r2SCAN meta-GGA gives Mo on Ga's site in beta-Ga2O3 (C2/m) (charge +3, on the Ga site with 4 O at 1.84 to 1.87 Å) a Bader charge of Ga (mean over 2 atoms 3.4 Å from the defect's centre) of 1.99 e, a Bader charge of Ga (one atom 3.5 Å from the defect's centre) of 2.00 e and a Bader charge of Ga (one atom 3.6 Å from the defect's centre) of 1.99 e.
r²SCAN+rVV10 predicts that Ga adatom on free-standing h-BN monolayer containing a four-atom nanopore (one N and its three nearest neighbours) with one H attached to each of its 6 rim atoms (adsorbed state, relaxed) has a Bader charge of Ga of 0.05 e, a Hirshfeld moment of Ga of 0.74 μB, a net spin moment of 1 μB, a shortest Ga-B distance of 2.81 Å and a shortest Ga-N distance of 2.83 Å.